compound, space group, functional, result
Hf4AuGaC2, P-6m2, r²SCAN, principal component of the electric field gradient at the carbon site 0.17 ×10²¹ V/m²
Ca2Rh3Ir2B4, Fmmm, r²SCAN, principal component of the electric field gradient at the iridium site 17.3 ×10²¹ V/m²; asymmetry parameter η of the Ir EFG tensor 0.14
CoPtGe2, P21/m, r²SCAN, principal component of the electric field gradient at the platinum site 16.7 ×10²¹ V/m²; asymmetry parameter η of the Pt EFG tensor 0.59
Ca5Ga2Ge, I4/mcm, r²SCAN, principal component of the electric field gradient at the gallium site -6.71 ×10²¹ V/m²; asymmetry parameter η of the Ga EFG tensor 0.29; Ga quadrupolar coupling magnitude 27.7 MHz; highest ν_NQR(Ga) 14.1 MHz; principal component of the electric field gradient at the germanium site 0.08 ×10²¹ V/m²; asymmetry parameter η of the Ge EFG tensor 0.00
Y3AgAl, Cmcm, r²SCAN, principal component of the electric field gradient at the silver site -1.16 ×10²¹ V/m²; asymmetry parameter η of the Ag EFG tensor 0.43; principal component of the electric field gradient at the aluminum site -0.08 ×10²¹ V/m²; asymmetry parameter η of the Al EFG tensor 0.13; Al quadrupolar coupling magnitude 0.300 MHz; highest ν_NQR(Al) 0.090 MHz
TiCoIr6, P4/mmm, r²SCAN, principal component of the electric field gradient at the cobalt site -0.15 ×10²¹ V/m²; asymmetry parameter η of the Co EFG tensor 0.00
Ni5AuGa4, P4/mmm, r²SCAN, principal component of the electric field gradient at the gold site 2.37 ×10²¹ V/m²; asymmetry parameter η of the Au EFG tensor 0.00; Au quadrupolar coupling magnitude 31.3 MHz; highest ν_NQR(Au) 15.7 MHz
SrMg3Pd, Pm-3m, r²SCAN, principal component of the electric field gradient at the strontium site 0.00 ×10²¹ V/m²; principal component of the electric field gradient at the magnesium site -3.17 ×10²¹ V/m²; asymmetry parameter η of the Mg EFG tensor 0.00; Mg quadrupolar coupling magnitude 15.3 MHz; highest ν_NQR(Mg) 4.58 MHz; principal component of the electric field gradient at the palladium site 0.00 ×10²¹ V/m²